Simulation summary

Ge-substituted InAlP2 (P-4m2, 3.12% of Al atoms replaced, dopant density 3.4×10²⁰ cm⁻³), ordered alloy, periodic array of neutral dopants, at the undoped r2SCAN lattice, no spin-orbit coupling by TASK on r2SCAN geometries (remark: not checked against measurements; other states lie between the host-like edges) => theoretical lowest unoccupied minus highest occupied band energy in the doped supercell over the k-point set 0.182 eV
hydroxylated wurtzite ZnO(0001), with 5.6 bridging OH per nm², Br atom (in Br3Sn; bonded to Sn, and to Zn of the surface; one of 2 alike) of the adsorbed product of the step O-H* + SnBr4 → O-SnBr3* + HBr, coverage 0.92 per nm² by r2SCAN ΔSCF on r2SCAN+rVV10 geometries (remark: not checked against measurements; the slab has an unscreened polarization field; the product may have lower forms) => Br 3d5/2 binding energy shift relative to Br bonded to Sn in gas-phase SnBr4 -4.08 eV, Br 3d5/2 BE shift, initial-state part (reference: Br bonded to Sn in gas-phase SnBr4) -2.76 eV, Br 3d5/2 core-level shift minus its initial-state part, relative to Br bonded to Sn in gas-phase SnBr4 -1.32 eV
ordered Hf0.5Zr0.5O2 [Pc], Co_Hf, polar orthorhombic phase, Hf and Zr in alternate (001) planes, charge +1, spin 1, about C1 symmetry, nucleus: O with 1 Co at 1.85 Å and 2 Zr at 2.09 to 2.21 Å, 1.85 Å from the atom with the most spin by HSE06 (remark: a lower, rearranged state exists; the ground state is unsure) => isotropic ¹⁷O HFCC -3.91 MHz, axial component of the ¹⁷O hyperfine tensor, (A∥ − A_iso)/2 -6.68 MHz, ¹⁷O CQ -7.00 MHz, quadrupolar asymmetry parameter ηQ 0.42, Voronoi spin population of the atom -0.004 electrons, s-projected spin magnetization within the atom's PAW sphere 0.001 electrons
reaction Rh(C2H4)2(Cp)* → Rh(C2H4)(Cp)* + C2H4* on Rh(100) by harmonic transition-state theory on optB88-vdW//rev-vdW-DF2 (remark: the same calculation in rev-vdW-DF2 missed its lab check on barriers; an earlier saddle may be higher) => log10 γ at 300 °C, γ = reaction probability per gas-surface collision 0.0
hydroxylated MgO(111) with 13.1 of its 13.1 bridging OH groups per nm² replaced by Cl, reaction OH(surface) + HCl(g) → Cl(surface) + H2O(g), 0.92 nm² cell by r2SCAN+rVV10 (remark: not checked against measurements; a rebuilt layer, which a real surface needn't reach) => mean energy of reaction for raising the coverage from 9.8 per nm² to this value 0.38 eV
cubic molybdenum [Im-3m], randomly distributed substitutional Pd on Mo sites, 3.0 per 100 lattice sites by PBEsol => r.m.s. atomic displacement √⟨u²⟩ relative to the lattice sites 0.04 Å, largest principal strain against the perfect crystal at equal volume, in any cell, uncertain by up to 2 points 0.1 %
hydroxylated hexagonal La2O3(0001) (10.0 OH/nm²), surface O atom (bonded to 2 La, and to Zr of the adsorbate; 0.3 Å below the adsorbate-free surface's top heavy atom) beside the adsorbed product of the step O-H* + Zr(NMe2)4 → O-Zr(NMe2)3* + HNMe2, coverage 0.83 per nm² by r2SCAN ΔSCF on r2SCAN+rVV10 geometries (remark: its lab check passed, but had no case like this; one of several forms of this termination; the surface is metastable, as it has a lower form; the product may have lower forms; a little less sure, as it converged slowly) => O 1s BE (vs. E_vac of the adsorbate-free surface, one-point calibration to experiment) 532.33 eV
4H-silicon carbide [P63mc], Tc_Si, 4H polytype, charge 0, spin 1/2, on the quasi-cubic site of Si, about C1 symmetry, nucleus: Tc with 4 C at 1.97 to 2.04 Å, part of the defect and with the most spin by HSE06 (remark: transition-metal guests' couplings missed their lab check; the orbital term is left out, and may be large) => smallest-magnitude principal value of the ⁹⁹Tc hyperfine tensor -20.0 MHz, intermediate-magnitude principal value of the ⁹⁹Tc hyperfine tensor -271 MHz, ⁹⁹Tc hyperfine A-tensor eigenvalue with the largest absolute value -417 MHz, core-polarisation contribution to the ⁹⁹Tc Fermi contact term -71.5 MHz
monoclinic zirconium dioxide [P21/c], Cl_O–N_O pair, charge +1, spin 1/2, on the O site with 3 Zr at a mean 2.09 Å and the O site with 3 Zr at a mean 2.09 Å, about C1 symmetry, nucleus: Zr with 6 O at 2.06 to 2.30 Å and 1 N at 2.16 Å, 2.16 Å from the atom with the most spin by HSE06 (remark: this charge is never the stable one; the isotropic part is numerically unsure by about 3 MHz; the isotropic part lacks core polarization) => ⁹¹Zr Fermi contact term A_iso 12.5 MHz
zinc-blende AlAs [F-43m], Ni on Al's site, in its lowest form at each charge by DD-r2SCAN (remark: not checked against measurements) => relaxation volume in charge state -1 with the Fermi level at the valence band maximum -2.1 Å^3, trace of the relaxation volume tensor for q = -1, EF at the CBM 0.8 Å^3, biaxial strain coefficient of the formation energy ((001) plane, tensile strain positive) in charge state -1, Fermi energy at the valence-band maximum 11 meV/%, rate of change of the formation energy with uniaxial-stress tensile strain along [110], q = -1, Fermi energy at the valence band edge, lowest value over orientations -7 meV/%, strain coefficient of the formation energy (tension positive) for uniaxial loading along [110] with free lateral relaxation, most positive over orientations, charge -1, Fermi level at EV 18 meV/%
initially bare α-Al2O3(1-102), after replacing 0.8 O per nm² by S, reaction O(surface) + H2S(g) → S(surface) + H2O(g), 1.22 nm² cell by (RPA+rSE)@PBEsol//r2SCAN+rVV10 (remark: not checked against measurements) => ΔEr averaged over coverage from 0 to this value 0.75 eV
gallium on the silicon site near the interface of SiO2 on polar-face Al0.25Ga0.75N, 6.0 Å into the amorphous SiO2 from interface 1, the metal face, (0001), of Al0.25Ga0.75N against SiO2, at a site bonded to 4 O by TASK (remark: one site in one model; one charge is only metastable; involves a charge at which the stack's own anions bond to each other; the same calculation in HSE06 missed its lab check) => thermodynamic charge transition level ε(+1/0) referenced to the Al0.25Ga0.75N valence band maximum -0.85 eV
O vacancy with added NH near the interface of SiO2 on Si0.75Ge0.25(001) strained to Si, 0.3 Å into the Si0.75Ge0.25 from interface 1 by HSE06 (remark: one site in one model; shallow levels aren't counted) => charge state stable throughout the band gap of Si0.75Ge0.25 0.00 e
oxygen vacancy with incorporated selenium near the interface between amorphous Al2O3 and the amorphous InGaZnO4 beneath it, 0.2 Å into the amorphous InGaZnO4 from interface 1 by HSE06 (remark: one site in one model) => net spin moment, q = 0 0.00 μ_B, distance from the Se atom to its nearest bonded neighbor, Zn, in the 0 charge state 2.296 Å, IAO charge on the selenium atom (q = 0) -0.63 e
bare (0001)-oriented β-Si3N4 surface, surface N atom (bonded to 2 Si, and to Zr of the adsorbate; 0.2 Å below the adsorbate-free surface's top heavy atom; one of 3 alike) beside intact adsorbed Zr(NMe2)4, coverage 0.67 per nm² by r2SCAN ΔSCF on r2SCAN+rVV10 geometries (remark: its lab check passed, but had no case like this; the surface is metastable, as it has a lower form; partly dissociated, with a bond stretched by over 18%) => N 1s BE (vs. E_vac of the adsorbate-free surface, one-point calibration to experiment) 401.94 eV, EB(N 1s) − EB(substrate N 1s) -0.70 eV, ΔBE_initial(N 1s) vs. substrate peak -0.36 eV, final-state component of the N 1s CLS (referenced to the substrate line) -0.34 eV
2H-tungsten disulfide [P63/mmc], N_S, 2H polytype, at the measured lattice, charge 0, C3v symmetry, local vibrational mode: the 3rd highest of 3, mostly of atoms other than the defect's N, in a phonon gap by PBEsol (remark: its lab check passed, but had no case like this) => wave number within the harmonic approximation 195 cm^-1
gaseous Ga(OAc), name: (acetato)gallium by binary-encounter-Bethe (BEB) theory on G0W0 levels//ωB97X-D3(BJ) (remark: this method missed its lab check) => total electron ionization (EI) cross-section maximum 11.2 Å²
Cu(dmap)2 adsorbed on Al/Cu-terminated η2-CuAl(001) (axes b < c < a), dmap: 1-dimethylamino-2-propoxide by detailed balance with unit sticking on optB88-vdW//rev-vdW-DF2 (remark: the same calculation in rev-vdW-DF2 missed its lab check on binding energies) => lg(k_des/s⁻¹) at T = 200 °C -35.7, lg(k_des/s⁻¹) at T = 300 °C -26.1, lg(k_des/s⁻¹) at T = 400 °C -19.4
monoclinic HfO2 [P21/c], Mg on Hf's site next to S on O's site, charge +1, spin 1/2, on the O site with 3 Hf at a mean 2.08 Å, about C1 symmetry, nucleus: Mg with 6 O at 2.00 to 2.47 Å and 1 S at 2.43 Å, part of the defect, 2.43 Å from the atom with the most spin by r2SCAN on HSE06 geometries (remark: this charge is never the stable one; the isotropic part lacks core polarization) => ²⁵Mg isotropic hyperfine coupling constant 1.33 MHz, anisotropic ²⁵Mg hyperfine coupling constant b (A∥ = a + 2b) -0.15 MHz
gaseous HfCpCl, name: chloro(cyclopentadienyl)hafnium by binary-encounter-Bethe (BEB) theory on G0W0 levels//ωB97X-D3(BJ) (remark: not checked against measurements; a ground state's spin is unsure; spin-contaminated) => rate coefficient for ionization by electron impact (Maxwell–Boltzmann distribution, k_BT_e = 2 eV) 2.1e-15 m³/s, rate coefficient for ionization by electron impact (Maxwell–Boltzmann distribution, k_BT_e = 3 eV) 1e-14 m³/s, rate coefficient for ionization by electron impact (Maxwell–Boltzmann distribution, k_BT_e = 5 eV) 4.5e-14 m³/s, rate coefficient for ionization by electron impact (Maxwell–Boltzmann distribution, k_BT_e = 10 eV) 1.8e-13 m³/s
Si0.5Ge0.5(100), with OH on each dimer's Si and H on its Ge, on alternate sides of the row, band of the symmetric N-C stretch of CH3 bonded to N (3 modes per cell) at the reacting site after the step O-H* + Hf(NMe2)4 → O-Hf(NMe2)3* + HNMe2, 1.2 nm² cell by r2SCAN+rVV10 (remark: not checked against measurements; one random arrangement of the alloy; the product may have lower forms) => infrared intensity I⊥ (per cell, field perpendicular to the surface plane) 100 km/mol
SiO2 on 4H-SiC(11-20), C atom (bonded to 1 H at 1.09 Å and 3 Si at 1.86 Å; bonded to the added H; 2.2 Å into the 4H-SiC from the interface) at a Si vacancy with added 2 H (charge -2; 2.2 Å into the 4H-SiC from the interface) in a stack by r2SCAN ΔSCF on HSE06 geometries (remark: atoms' shifts narrowly missed their lab check; one small model of the interface) => XPS binding-energy shift of C 1s from the same atom's defect-free value -1.14 eV
AlH(CH3)2* → AlH(CH3)* + CH3* on Cl-precovered (5.9 nm⁻²) Al/Rh-terminated RhAl(110), 1.01 nm² cell by optB88-vdW//rev-vdW-DF2 (remark: the same calculation in rev-vdW-DF2 missed its lab check on clean surfaces' barriers; a bond is so stretched that an adsorbate may be little more than its pieces; the layer rearranges into a higher form than its reference, and a lower one may exist; it may split as it lands; no saddle, and the path may rise further) => proposed-path barrier height above the adsorbed initial state 0.35 eV
surface step H2* + Cl* → HCl* + H* on the mixed Ni/Si-terminated NiSi(111) surface carrying 6.9 preadsorbed Cl per nm², 1.16 nm² cell by harmonic transition-state theory on rev-vdW-DF2 (remark: this method missed its lab check on clean surfaces' barriers; the layer rearranges into a higher form than its reference, and a lower one may exist) => 200 °C forward rate constant per site at unit coverages, log10(k/s⁻¹) 0.4, 300 °C forward rate constant per site at unit coverages, log10(k/s⁻¹) 2.0, 400 °C forward rate constant per site at unit coverages, log10(k/s⁻¹) 3.1, log10 of the backward rate constant in site⁻¹ s⁻¹ at 300 °C and unit coverages 8.6
hexagonal vanadium disilicide [P6222], diffusion of interstitial bromine, at rest Br takes a site of Si and pushes that atom out, at the highest saddle for diffusion within the (001) plane, Br next to 3 V and 2 Si, host Si displaced off the lattice sites by r2SCAN => lower Br vibrational frequency ħω normal to the jump path in a rigid host lattice 29 meV, higher vibrational energy ħω of Br perpendicular to the migration path (host atoms fixed) 43 meV
a-Ta3N5, one N2 molecule by r2SCAN on r2SCAN+rVV10 geometries (remark: not checked against measurements; a learned potential made the glass; for the intact gas, which may also react with the glass) => insertion energy at the most favorable site (from the gas phase, negative when bound, median across 5 cells) 1.57 eV
pre-reaction complex of the gas-phase protonolysis WO2Cl2 + HN(CH3)2 → WO2(N(CH3)2)Cl + HCl, singlet by ωB97X-D3(BJ) => entropy difference ΔS vs. free reactants (298 K, 1 bar) -175.7 J/(mol K), Hirshfeld group charge Q of the atoms originating from the first reactant -0.31 e
cubic tantalum [Im-3m], Ar–vacancy complex, Ar next to 9 Ta by PBEsol on rescaled r2SCAN geometries (remark: not checked against measurements) => vacancy trapping energy of interstitial argon neglecting zero-point energy (positive when trapping is favorable) 4.58 eV, Ar–vacancy binding energy (relative to interstitial Ar, positive for attraction, with r2SCAN ZPE correction) 4.61 eV
gaseous SiEt3Cl, name: chlorotriethylsilane by binary-encounter-Bethe (BEB) theory on Hartree-Fock orbitals with an ωB97M-V threshold (remark: this method missed its lab check) => total electron ionization (EI) cross-section maximum 22.7 Å²
thermal ALD of ScSi on Sc/Si-terminated ScSi(010) (axes c < a < b) from Sc(N(CH3)2)3, then SiH3CH3, doses: 10 Pa for 2 s then 100 Pa for 10 s, with 5 s purges by a mean-field microkinetic model on rev-vdW-DF2 (worse than guessing on published processes) (remark: this model missed its lab check; the model has no silicide that is richer in Si; growth from the precursor alone may be false; the model has no sink for the precursor's carbon, so any that stays limits growth; saturation is unsure, as dense layers rebuild the surface; no growth of ScSi, with solid C favoured; that may be false, as this functional puts deposition too far uphill; not yet steady) => net GPC (Sc, 400 °C) 0.0069 atoms/nm²
diamond cubic silicon [Fd-3m], Au_Si–Sb_Si pair, charge 0, spin 1, about C3v symmetry, nucleus: Si with 4 Si at 2.35 to 2.37 Å, 3.83 Å from the atom with the most spin, mean of 6 alike by r2SCAN on HSE06 geometries (remark: the ground state is unsure; the isotropic part lacks core polarization) => Fermi-contact hyperfine coupling a for silicon-29 -9.27 MHz, anisotropic ²⁹Si hyperfine constant b (A∥ = a + 2b) -1.97 MHz
amorphous Ga-Zn-O with Ga:Zn = 2:1, Zn atom (bonded to 4 O at 1.89 to 1.98 Å), defect-free, quenched sample 6 by r2SCAN (remark: such values missed their lab check; a learned potential made the glass) => ⁶⁷Zn C_Q 19.7 MHz, ηQ 0.88